Calculated properties

r2SCAN+rVV10 predicts that Ba2Sr3Bi3 (space group P63/mcm) has an avg. Bader charge (Ba) of 1.19 e, an avg. Bader charge (Sr) of 1.26 e and an avg. Bader charge (Bi) of -1.98 e.